First-principles data

Si-CH3-terminated α-cristobalite SiO2(101) at 4.9 groups nm⁻², etch step (*O)3Si(CH3) + HF(g) + NH3(g) → (*O)3SiF + CH4(g) + NH3(g) (HF replacing CH3, with NH3 as the proton's relay), 1.63 nm² cell by HSE06-D3(BJ)//r2SCAN+rVV10 => E_LUMO of the reacted slab (E_vac = 0, any gas product removed) -0.82 eV